Within r2SCAN, an O atom (bonded to 2 In, 1 Ga and 1 Zn; to 2 In and 1 Ga without the defect; 3.64 Å from the defect) at an O vacancy holding two H (charge +2; as one H on metal and a hydroxyl; the missing O was bonded to 2 Ga and 2 Zn; nearest metals Ga at 1.8 Å, Ga at 1.9 Å, Zn at 2.6 Å, Zn at 3.4 Å and Zn at 3.6 Å) in a-InGaZnO4 (low density, 5.24 g/cc) (remark: not checked against measurements; a learned potential made the glass; includes a lasting rearrangement of the glass; without the cell's charged background, about 0.2 eV higher per unit of positive charge; with the core hole its sign may differ) is found to have an O 1s binding energy shift without final-state effects, relative to the O average in the defect-free film of -0.31 eV and a ΔE_B(O 1s, initial state) with respect to the same site in the defect-free cell of 0.19 eV.